monoclinic IrMn3Ag2 [Pm] by r²SCAN => D(E) averaged from about 0.2 eV below to about 0.2 eV above EF 0.512 states/eV per atom, spin polarisation near the Fermi level -26.93 %, maximum local spin moment 4.232 μ_B